First-principles data

Ca1 Hf4 Zn5 in P4/mmm, tetragonal by r²SCAN+SOC (remark: doubtful: it includes the strain energy of another functional's geometry) -> E_form -0.2 eV per atom
Ge1 N2 Sr1 in P21/c, monoclinic, (001)-oriented surface, film thickness 7.9 Å by LDA -> ionization energy 3.6 eV
Pt1 Ta1 in Pmma, orthorhombic, (001)-oriented surface, film thickness 10.0 Å by EAM (force field) -> γ_surf 2.3 J m-2
Pt3Ni in Pmmm by WC -> net spin moment 0.3 μ_B/atom
Sc5 Sn1 Te5 in C2/m, monoclinic, (100)-oriented surface, film thickness 18.4 Å by r²SCAN -> workfunction 3.8 eV
Au1 In1 in P63/mmc, hexagonal by PBEsol -> average DOS within approximately ±0.4 eV of the Fermi level 0.399 states/eV per atom
Hf2 S10 Ta1 Zr2 in P-3m1, trigonal, neutral O interstitial, 45-atom simulation cell, with respect to the elemental phases by HSE06+D3(BJ) (remark: doubtful: it includes the strain energy of another functional's geometry) -> formation enthalpy -0.7 eV
Au4 Ni5 in I4/mmm, tetragonal by PBEsol (remark: doubtful) -> average DOS within approximately ±0.4 eV of the Fermi level 1.515 states/eV per atom
Cu1 Ga1 O8 Sn3 in Cm, monoclinic, neutral O vacancy (site 2 of 6), 26-atom simulation cell, with respect to the elemental phases by HSE06 (remark: doubtful: it includes the strain energy of another functional's geometry) -> formation enthalpy 2.9 eV
Cu4 Zn1 Zr1 in F-43m, cubic, neutral Cu vacancy, 24-atom simulation cell, with respect to the elemental phases by HSE06 (remark: doubtful: it includes the strain energy of another functional's geometry) -> formation enthalpy 1.1 eV
K2LiSb in Cmcm, Co substituting for Li, 1 in 8 by LDA -> net magnetic moment of the simulation cell (spin only) 2 Bohr magnetons, largest local magnetic moment (spin contribution) 1.739 Bohr magnetons
D1a MoNi4 by HSE06 -> elastic stiffness c33 320.8 GPa, elastic stiffness c44 133.7 GPa, Poisson's ratio (Hill) 0.331, longitudinal wave speed c_L in a polycrystal 6.151 km s⁻¹, transverse elastic wave velocity in the polycrystal 3.095 km s⁻¹, Debye temperature (elastic) 461.2 K